Simulation summary

Calculations on Ta2NbCN2 in Amm2 with DFT (PBE) (remark: doubtful: the average over energy may be far from the value at the Fermi level itself, and can even change the other way) yield a density of states within about 0.4 eV of the Fermi energy of 0.238 states/eV per atom.
With PBE+D3(BJ), we obtain for InGa3Te4 in P3m1 a density of states within about 0.4 eV of the Fermi energy of 0.034 states/eV per atom.
Calculations on Pt2SSe2Te in P3m1 with DFT (PBE) (remark: doubtful) yield a density of states within about 0.4 eV of the Fermi energy of 0.288 states/eV per atom.
With DFT (PBEsol), we obtain for a V_Rh^0 center (site 1 of 3) in RuRhAl2 in Pm (24-atom cell) (remark: doubtful) a density of states within about 0.4 eV of the Fermi energy of 0.368 states/eV per atom.
Calculations on Ni3Pd5Ag2Cu2In4 in Cm with r2SCAN meta-GGA yield a density of states within about 0.4 eV of the Fermi energy of 0.466 states/eV per atom and a Ni4AgCuIn2–Pd4AgCuIn2 mixing energy (Pm endmembers as reference) of 14.59 meV atom⁻¹.
With DFT (PBEsol), we obtain for a V_Zr^0 center (site 1 of 2) in Zr3NbC4 in R-3m (32-atom cell) a density of states within about 0.4 eV of the Fermi energy of 0.286 states/eV per atom.
With DFT (PBEsol), we obtain for a Si_As center in InGaNAs in Pmm2 (under -2% of biaxial strain in the (100) plane (on the ordered crystal's own axes), 25% Si) a density of states within about 0.4 eV of the Fermi energy of 0.168 states/eV per atom.
Calculations on an Au_Cu^0 center (next to 12 Cu) in AuCu3 in P-6m2 (36-atom cell) with DFT (PBEsol) yield a density of states within about 0.4 eV of the Fermi energy of 0.315 states/eV per atom.
Calculations on a Pt_Ni center in C15 LaNi2 (1 in 16) with rev-vdW-DF2 yield a density of states within about 0.4 eV of the Fermi energy of 0.698 states/eV per atom.
Calculations on an Au_Ru center in Ru (4.17% Au) with DFT-LDA yield a density of states within about 0.4 eV of the Fermi energy of 0.852 states/eV per atom.
With DFT-LDA, we obtain for LaY3Se4 in Pm-3m a density of states within about 0.4 eV of the Fermi energy of 0.496 states/eV per atom, a shear modulus (VRH average) of 34.93 GPa, an E_Hill of 92.81 GPa, a c11 of 231.3 GPa, a c12 of 19.79 GPa and a c44 of 12.87 GPa.
With DFT (PBEsol), we obtain for a V_Si^0 center (site 1 of 5) in CSi5 in P3m1 (24-atom cell) (remark: doubtful) a density of states within about 0.4 eV of the Fermi energy of 0.243 states/eV per atom.
With vdW-DF-cx, we obtain for a V_N^0 center (next to 6 Hf) in Hf3ZrC2N2 in Pmm2 (32-atom cell) a density of states within about 0.4 eV of the Fermi energy of 0.227 states/eV per atom.
Calculations on a Ta_Ti center in TiCoPt2Al2 in Amm2 (1 in 6) with DFT (PBE) yield a density of states within about 0.4 eV of the Fermi energy of 0.677 states/eV per atom, a spin polarization ratio near the Fermi energy of 3.10 % and a maximum site-projected spin moment of 0.410 Bohr magnetons.
Calculations on an In_Si center (next to 3 C) in GeSi3C3Sn in P3m1 (1 in 12) with DFT (PBE) yield a density of states within about 0.4 eV of the Fermi energy of 0.085 states/eV per atom.
With r²SCAN+rVV10, we obtain for an Al_Si center (next to 5 Si and 5 W) in W2GeSi3 in Aem2 (16.7% Al) a density of states within about 0.4 eV of the Fermi energy of 0.226 states/eV per atom.
With DFT-LDA, we obtain for ZnSnAs2 in R3m a density of states within about 0.4 eV of the Fermi energy of 0.105 states/eV per atom.
With revTPSS, we obtain for a V_Mo^0 center in MoAl5 in P6322 (48-atom cell) a density of states within about 0.4 eV of the Fermi energy of 0.241 states/eV per atom.
Calculations on a Cu_Ni center in C1b NiMnSb (12.5% Cu) with PW91 yield a density of states within about 0.4 eV of the Fermi energy of 0.272 states/eV per atom, a total spin magnetic moment of the cell of 33 Bohr magnetons and a maximum site-projected spin moment of 3.964 Bohr magnetons.
Calculations on a Sn_Si center in 1H-CaAlSi (1 in 8) with PBE+D3 yield a density of states within about 0.4 eV of the Fermi energy of 0.337 states/eV per atom.
With rev-vdW-DF2, we obtain for delta-MoN in P63mc a density of states within about 0.4 eV of the Fermi energy of 0.408 states/eV per atom.
With DFT (PBEsol), we obtain for a neutral H interstitial in WTiIr2O8 in Immm (24-atom cell) a density of states within about 0.4 eV of the Fermi energy of 0.286 states/eV per atom.
With PW91, we obtain for pyrite-type CuS2 a density of states within about 0.4 eV of the Fermi energy of 0.484 states/eV per atom.
With r2SCAN meta-GGA, we obtain for a N_O center in alpha-SnO in P4/nmm (12.5% N) a density of states within about 0.4 eV of the Fermi energy of 0.102 states/eV per atom.